First-principles data

At the r2SCAN+rVV10 level, Sr3LaAs3 (P213) shows a B$_0$ of 46 GPa.
According to r2SCAN+rVV10, Fr$_2$NaAcI$_6$ (Fm$\bar{3}$m) has an occupation n_6d per Ac atom of 1.9, an occupation n_5f per Ac atom of 0.5, a centre of gravity of the occupied Ac 5f states with respect to the top of the valence band of -1.47 eV, an occupation n_5p per I atom of 5.5 and a centre of gravity of the occupied I 5p states with respect to the top of the valence band of -0.99 eV.
At the r2SCAN meta-GGA level, Y$_3$ScPd$_4$ (Pmmm) shows a volume-specific absorption cross-section σ$_{abs}$/V of a small sphere in H₂O (400–700 nm) of 33 μm²/μm³ and a volume-specific absorption cross-section σ$_{abs}$/V of a small sphere in H₂O (700–1350 nm) of 7.4 μm²/μm³.
According to r2SCAN meta-GGA, La3MgZn2 (P4/mmm) has an interband contribution to ε$_2$ at 3 eV of 8.2 and an interband contribution to ε$_2$ at 5 eV of 6.1.